First-principles data

According to PET-MAD-S 1.6 (machine-learned potential), Cd on the Ga site (Cd_Ga) in AuCu3-type Ga3Sc (1 out of 24) has a substitution energy of 0.47 eV.
At the GFN1-xTB (tight binding) level, ordered Sn0.2Si0.8C (space group #156) shows a calculated widest band gap in the vicinity of the Fermi level of 1.811 eV and a calculated gap between the highest occupied and lowest unoccupied levels of 1.811 eV.
According to optB88-vdW, Pd2Au2AgCu2 (space group C2/m) has a density of states within about 0.2 eV of the Fermi energy of 0.293 states/eV per atom.
According to r2SCAN meta-GGA, Ga substituting for Co (site 5 of 5) in Ru3Rh2Co5 (space group P3m1) (20% Ga) has a density of states within about 0.4 eV of the Fermi energy of 1.027 states/eV per atom, a spin polarization ratio near the Fermi energy of -12.53 %, a total spin moment ms of the cell of 7.135 Bohr magnetons and a maximum spin magnetic moment on a single atom of 2.004 Bohr magnetons.
According to MACE-MPA-0 (machine-learned potential), the (110) surface of Ti2TaMn (space group P4/mmm) (16.8 Å film) has an E_surf of 1.95 J/m².
According to r2SCAN meta-GGA, the (100) facet of RuRe3 (space group #44) (t_film = 8.2 Å) has an E_vac − EF of 4.54 eV.
According to GGA-PBEsol, Zn3Cd3S4Se2 (space group #5) has an average electron effective mass of 0.11 m_0.
At the HSE06 hybrid DFT level, the (100) facet of BaHAt (space group #129) (t_film = 9.4 Å) shows a slab thickness between the outermost nuclei of 7.562 angstrom and a separation of the closest pair of atoms of 2.588 angstrom.
At the WC level, D022 Al3V shows a density of states within about 0.4 eV of the Fermi energy of 0.302 states/eV per atom.
At the r2SCAN+D3(BJ) level, Te on the Se site (Te_Se) (site 1 of 2) in 4Hb-TaSe2 (space group #194) (1 out of 24) shows a substitution energy of 0.87 eV.
According to vdW-DF3-opt1, Sn on the Ge site (Sn_Ge) (site 2 of 5) in Ge5Si2C9 (space group #1) (1 out of 15) (remark: doubtful: it includes the strain energy of another functional's geometry) has a substitution energy of 1.27 eV.
According to HSE12s, Pd3NiSe6 (space group R3) has a density of states within about 0.4 eV of the Fermi energy of 0.418 states/eV per atom.